Formula, System, Theory, Remark, Result
a parallel bilayer of CdCl2 on ZrSe2 midway between AbC AbC and AbC BcA stacking, "sites lettered from the bottom, anions in capitals, strained to a common lattice", r²SCAN+rVV10, not checked against measurements, energy relative to AbC AbC stacking 16.96 meV per unit cell; interlayer spacing between the facing atomic planes 3.213 Å; electrostatic potential step (vacuum above minus below) 54.4 mV
SnSSe (Se-Sn-S from the bottom) on SnS2 at an upper-layer sliding of 1/6 of the long cell diagonal from AbC CaB stacking, "upper-case anion and lower-case cation sites, lettered from below, strained to a common lattice, AbC AbC located at 1/3", r²SCAN+rVV10, not checked against measurements, energy relative to AbC AbC stacking 47.82 meV per unit cell; interlayer spacing between the facing atomic planes 3.538 Å; electrostatic potential step (vacuum above minus below) -294.0 mV
a parallel bilayer of MgBr2 on SnSe2 in AbC CaB stacking, "sites lettered from the bottom, anions in capitals, strained to a common lattice", r²SCAN+rVV10, not checked against measurements, energy relative to AbC AbC stacking 58.87 meV per unit cell; interlayer spacing between the facing atomic planes 3.902 Å; electrostatic potential step (vacuum above minus below) 46.8 mV
a parallel bilayer of CdI2-type ZnBr2 in AbC BcA stacking, "sites lettered from the bottom, anions in capitals", r²SCAN+rVV10, not checked against measurements, energy relative to AbC AbC stacking 0.79 meV per unit cell
HfSe2-supported HfSSe layer (Se-Hf-S upward) in AbC CaB registry, "registry given bottom first, anions in caps, strained to a shared lattice constant a", HSE06-D3(BJ) on r²SCAN+rVV10 geometries, "not checked against measurements; sensitive to the layer spacing, which this method didn't relax", energy relative to AbC AbC stacking 134.82 meV per unit cell
HfS2-supported PtSSe layer (S-Pt-Se upward) in AbC CaB registry, "registry given bottom first, anions in caps, strained to a shared lattice constant a", rev-vdW-DF2, not checked against measurements; sensitive to the choice of valence shells, energy relative to AbC AbC stacking 95.27 meV per unit cell; interlayer spacing between the facing atomic planes 3.534 Å
bilayer of BiTeCl (Te-Bi-Cl from the bottom) with its upper layer shifted 1/6 of the cell's long diagonal from AbC CaB stacking, "A/B/C lettering from the lowest plane up, upper case for anions, AbC AbC at a shift of 1/3", r²SCAN+rVV10, not checked against measurements, energy relative to AbC AbC stacking 58.23 meV per unit cell; interlayer spacing between the facing atomic planes 3.560 Å; electrostatic potential step (vacuum above minus below) -1951.8 mV
bilayer of PtSSe (S-Pt-Se from the bottom) with its upper layer shifted 7/12 of the cell's long diagonal from AbC CaB stacking, "A/B/C lettering from the lowest plane up, upper case for anions, AbC AbC at a shift of 1/3", r²SCAN+rVV10, not checked against measurements, energy relative to AbC AbC stacking 28.16 meV per unit cell; interlayer spacing between the facing atomic planes 3.133 Å; electrostatic potential step (vacuum above minus below) 1288.0 mV